amorphous InGaZnO₄, O atom (neighbours Ga at 1.87 Å (which has 4 O), Zn at 1.97 Å (4 O), Zn at 2.18 Å (3 O), In at 2.18 Å (4 O); 2.68 Å from the defect) at an O vacancy holding one H (charge 0; as H on metal; the missing O was bonded to 1 In and 3 Zn; nearest metals Zn at 1.7 Å, Zn at 1.9 Å, Zn at 2.6 Å, In at 2.7 Å and Ga at 3.2 Å)
functional: HSE06 on r2SCAN geometries
remark: a learned potential made the glass; this form is never the stable one in HSE06
s contribution to the local spin moment in the PAW sphere: 0.008 electrons
p-orbital spin population in the atom's PAW sphere: 0.057 electrons

α-cristobalite SiO₂(101) with 4.9 Q3 silanols (single Si-OH) per nm², reaction Al-O-H* + Hf(NMe2)4 → Al-O-Hf(NMe2)3* + HNMe2 (next cycle's ligand exchange; following O-H* + AlMe3 → O-AlMe2* + CH4 and then O-AlMe2* + H2O → O-AlMe(OH)* + CH4 and then O-AlMe(OH)* + H2O → O-Al(OH)2* + CH4; the grafted Al is bonded to one O and one OH of the surface), surface cell area 1.63 nm²
functional: r2SCAN+rVV10
remark: not checked against measurements; other bonds change too
energy change on going from the separated reactants to the separated products: -0.70 eV
reaction energy from separated reactants to adsorbed products, before desorption: -2.32 eV
desorption energy of the volatile product: 1.62 eV